When Bi2O2S [Pnnm, no. 58] is calculated with DFT-r2SCAN, the Δa/a0 in percent at a ΔV/V0 of 1% is 0.58, the percent change in lattice parameter b per 1% change in volume is 0.22 and the percentage change in lattice constant c for a volume change of 1% is 0.20.